Crystal, Space group, System, Theory, Result
GeAs2Te4, "R-3m, no. 166", -, optB88-vdW, lowest zone-center optical phonon frequency (negative if imaginary) -64.53 cm-1
AlB2-type NbB2, -, shear strain of +1.2% between the [11-20] and [0001] directions, PBEsol, lowest zone-center optical phonon frequency (negative if imaginary) 431.5 cm-1
Li2AgPS4, "I-42m, no. 121", -, MACE-MPA-0 (machine-learned potential), lowest zone-center optical phonon frequency (negative if imaginary) 49.10 cm-1
BeHgGeTe4, "I-4, no. 82", -, r²SCAN, lowest zone-center optical phonon frequency (negative if imaginary) 44.19 cm-1
Pt2CoAl3, "P4/mmm, no. 123", +1.5% [110] uniaxial strain, HSE06, lowest zone-center optical phonon frequency (negative if imaginary) 48.13 cm-1
TaMoSi4C6, P3m1, -, MACE-MPA-0 (machine-learned potential), lowest zone-center optical phonon frequency (negative if imaginary) 62.81 cm-1
AlCl3, "R-3, no. 148", under an applied pressure of 3 GPa, HSE06+D3, lowest zone-center optical phonon frequency (negative if imaginary) 127.4 cm-1
HfSn2GeO8, "Cmmm, no. 65", -, PBEsol, lowest zone-center optical phonon frequency (negative if imaginary) 84.12 cm-1; mean electronic dielectric constant ε∞ 4.686; orientation-averaged phonon thermal conductivity at 300 K 15.61 W m⁻¹ K⁻¹; average κL at 300 K (isotopically pure) 15.91 W m⁻¹ K⁻¹; polarization-averaged long-wavelength refractive index 2.165
BaGa, "R-3m, no. 166", -1.5% [11-20] uniaxial strain, r²SCAN, lowest zone-center optical phonon frequency (negative if imaginary) 40.32 cm-1
InGa2Sn, "Fm-3m, no. 225", -, PET-OMAD-S (machine-learned potential), lowest zone-center optical phonon frequency (negative if imaginary) 77.82 cm-1
HfPb2O6, "P-31m, no. 162", -, r²SCAN, lowest zone-center optical phonon frequency (negative if imaginary) 41.45 cm-1; mean electronic dielectric constant ε∞ 5.597; polarization-averaged long-wavelength refractive index 2.366
NaHf2N3, "P-3m1, no. 164", "(0001) biaxial strain, ε = +1%", r²SCAN, lowest zone-center optical phonon frequency (negative if imaginary) 66.75 cm-1
CdHg2ZnTe4, "R3m, no. 160", -, r²SCAN, lowest zone-center optical phonon frequency (negative if imaginary) 17.67 cm-1
HfTiMnIr, P4mm, -, LDA, lowest zone-center optical phonon frequency (negative if imaginary) 115.4 cm-1
Ir3Si2Al, "P4/mmm, no. 123", -, PET-OMAD-S (machine-learned potential), lowest zone-center optical phonon frequency (negative if imaginary) 39.11 cm-1
hexagonal Mn3Ge, P63/mmc, +1.2% biaxial strain in the (11-20) plane, PET-OMat-S (machine-learned potential), lowest zone-center optical phonon frequency (negative if imaginary) 89.57 cm-1